Calculated properties

At the r2SCAN shifted to the HSE06 gap level, GaAsO<sub>3</sub> (space group R3m) shows a zero-frequency electronic refractive index of 1.92, a high-frequency dielectric constant ε<sub>∞</sub> of 3.69, a refractive index at a wavelength of 589 nm of 1.96, a long-wavelength refractive-index anisotropy of 0.033, a birefringence at 589 nm of 0.038 and an Abbe number V<sub>d</sub> of 40.

According to r2SCAN+rVV10, Zr<sub>3</sub>PoCl<sub>7</sub> (space group P1) has a ΔE<sub>f</sub> of -1.9 eV atom⁻¹.

At the HSE level, Li2CuCl3 (space group Imm2) shows a calculated smallest valence-to-conduction band separation at the same k-point of 4.16 eV and a calculated E<sub>gap</sub> with SO coupling of 4.13 eV.

According to r²SCAN, RhSr<sub>2</sub>O<sub>3</sub> (space group Immm) has an electron effective mass m<sub>n</sub>* (density of states) of 4.1 mₑ, an effective conduction band density of states (300 K) of 2.1e+20 per cm³, a CB1–CB2 separation within the CBM spin channel of 0.15 eV, a m<sub>h</sub> of 0.80 mₑ, a hole DOS mass m<sub>dh</sub> of 4.7 mₑ and a valence band effective density of states N<sub>v</sub> at room temperature of 2.5e+20 per cm³.

At the r2SCAN shifted to the HSE06 gap level, Rb$_3$Eu(PO$_4$)$_2$ (space group #164) shows a zero-frequency electronic refractive index of 1.66, a high-frequency dielectric constant ε<sub>∞</sub> of 2.75, a refractive index at a wavelength of 589 nm of 1.72, a long-wavelength refractive-index anisotropy of 0.003, a birefringence at 589 nm of 0.008 and an Abbe number V<sub>d</sub> of 7.3.

At the r2SCAN shifted to the HSE06 gap level, AlSrSi<sub>5</sub>O<sub>2</sub>N<sub>7</sub> (space group P1) shows a direct-transition absorption onset at α = 1 × 10⁴ cm⁻¹ of 5.49 eV, a calculated E<sub>onset</sub> − E<sub>g</sub> of 0.74 eV, a direct-transition absorption onset at α = 10 × 10⁴ cm⁻¹ of 6.28 eV, an optical absorption coefficient for vertical transitions at a wavelength of 589 nm of 0.00 per μm and an ideal PCE at 0.5 μm absorber thickness (direct transitions only) of 0.0 %.

At the r²SCAN level, PdAgSn2 (space group P-3m1) shows an imaginary dielectric function ε<sub>2</sub> (interband only) at 0.5 eV of 48, an imaginary dielectric function ε<sub>2</sub> (interband only) at 0.75 eV of 59, an imaginary dielectric function ε<sub>2</sub> (interband only) at 1 eV of 45, an imaginary dielectric function ε<sub>2</sub> (interband only) at 1.25 eV of 35, an imaginary dielectric function ε<sub>2</sub> (interband only) at 1.5 eV of 30 and an imaginary dielectric function ε<sub>2</sub> (interband only) at 2 eV of 13.

According to r²SCAN, Cr<sub>3</sub>MnCu<sub>2</sub>S<sub>8</sub> (space group Pmna) has a 11 component of the elastic stiffness tensor in Voigt notation of 153 GPa, a 12 component of the elastic stiffness tensor in Voigt notation of 65.0 GPa, a 13 component of the elastic stiffness tensor in Voigt notation of 70.1 GPa, a 22 component of the elastic stiffness tensor in Voigt notation of 152 GPa, a 23 component of the elastic stiffness tensor in Voigt notation of 70.0 GPa and a 33 component of the elastic stiffness tensor in Voigt notation of 148 GPa.